## Zr12Si8SeS3 (#25)
r2SCAN meta-GGA results
shear modulus: 77 GPa
tensile modulus: 193 GPa

## (NO2)8(PBrF5)(PF6)7 (#8), spin polarisation off
HSE06+D3 results
formation enthalpy: -1.85 eV atom⁻¹

## G-phase Ti6Co7Al16
r2SCAN meta-GGA results
formation enthalpy: -0.49 eV atom⁻¹

## Ti2C (dititanium carbide) (#186), spin polarisation off
r2SCAN meta-GGA results
cell volume per atom: 13.2 A^3/atom

## Sr2HfGeO6 (#87), Cu_i
r2SCAN, against HSE06's band edges results
donor energy level below the bottom of the conduction band: 1.72 eV
acceptor energy level E_A measured from the top of the valence band: 4.67 eV
depth ΔE of the deepest defect level from the closer of E_c and E_v: 2.27 eV

## Cs2Cu2ThS4 (Pnnm)
HSE06 hybrid DFT results
calculated bandgap: 2.88 eV

## Hg2Al2S5 (C2)
r2SCAN meta-GGA results
crystallographic density D_x: 4.84 g cm⁻³
decomposition energy (negative if stable): 16 meV per atom
cohesive energy of the solid: 3.35 eV atom⁻¹

## InHf3S6 (P-31m), interstitial H
r2SCAN meta-GGA results
binding energy of a single interstitial H atom: -0.41 eV
relaxation volume of one H interstitial: 38.0 Å3
change in total magnetization of the cell upon insertion of one H atom: 0.00 μ_B

## CuScTiSe2S2 (#91), (111) surface
r2SCAN meta-GGA results
specific surface energy: 0.64 J m-2

## Bi2CrV2WO14 (#2)
r2SCAN+rVV10 results
cell volume per atom: 12.6 A^3/atom

## KGd3O2NI3 (C2/m)
HSE06 hybrid DFT results
calculated bandgap: 3.06 eV

## K2CaSnCl6 (#14)
derived from HSE06, and from the study of self-trapping (r2SCAN+rVV10, with the carrier's self-interaction removed) results
calculated band gap minus the self-trapped hole level depth: 2.37 eV

## SrIr2As2 (#154)
r2SCAN+rVV10 results
crystallographic density D_x: 10.09 g cm⁻³
decomposition energy (negative if stable): -9 meV per atom
cohesive energy of the solid: 5.36 eV atom⁻¹

## Ta3GeSi5 (#5)
r2SCAN meta-GGA results
magnetic moment: 0.00 Bohr magnetons per atom

## Ti6GaC5Sb (P3m1), face: (0 1 5)
DFT (PBEsol) results
area-averaged γ of the equilibrium crystal shape (ECS): 0.97 J m-2
Wulff area ratio A_{hkl}/A_total for the dominant form: 58 %
Wulff shape flatness: 3.41
elongation of the equilibrium crystal shape: 1
Wulff shape sphericity Ψ: 0.68
formation energy of a 5 nm nanoparticle: -0.670 eV atom⁻¹

## pyrochlore Tm2Pt2O7
r2SCAN+rVV10 results
cell volume per atom: 11.6 A^3/atom

## Zn7PdTa16O48 (#12), (111) surface
r2SCAN meta-GGA results
specific surface energy: 1.26 J m-2

## CaMg9Si10As20 (#4)
the study of doping limits (r2SCAN, against HSE06's band edges) results
E_C − E_F at the n-type doping limit: 0.77 eV
p-type Fermi level limit above E_v: 0.63 eV
lower of the n-type and p-type doping limits: 0.63 eV

## CaMo2F14 (#148), (0001) surface
HSE06, as a correction to r2SCAN+U+rVV10 results
HSE06-calculated ionization energy (IE): 11.73 eV
electron affinity χ of the lowest-energy surface calculated with HSE06: 6.31 eV

## KNO3 (potassium nitrate) (#59), (100) surface
r2SCAN+rVV10 results
specific surface energy: 0.23 J m-2

## GaSnO2 (#166)
r2SCAN meta-GGA results
formation enthalpy: -1.52 eV atom⁻¹

## LaPt6 (#166)
r2SCAN+rVV10 results
compression modulus: 204 GPa

## Y2AgSiAs (#160)
r2SCAN meta-GGA results
calculated bandgap: 0.00 eV

## CsLu2CuTeSe3 (Cmc21)
HSE06 hybrid DFT results
calculated bandgap: 1.51 eV

## Ta2NiOs2Rh (Pmma)
DFT (PBEsol) results
compression modulus: 305 GPa

## ordered Ge0.5Si0.5O2 (#65)
r2SCAN meta-GGA results
shear modulus: 183 GPa
tensile modulus: 452 GPa

## Sc2ZrTlP2S2 (#166), (0001) surface
r2SCAN meta-GGA results
r2SCAN E_ads(H2, molecular): -0.06 eV

## LiPd3O4 (#47)
r2SCAN meta-GGA results
magnetic moment: 0.00 Bohr magnetons per atom

## Li3SrCaPN4 (#4), (101) surface
r2SCAN meta-GGA results
specific surface energy: 0.89 J m-2

## Cs2Pd9Ge2Si2 (P-62m)
r2SCAN meta-GGA results
cell volume per atom: 21.4 A^3/atom

## CuAl3PN5 (#20), temperature: 1500, phases: crystal
r2SCAN meta-GGA results
mean atomic volume of the crystalline phase from first-principles MD at 1500 K: 10.37 A^3/atom

## Rh3Te8 (#148)
r2SCAN meta-GGA results
compression modulus: 66 GPa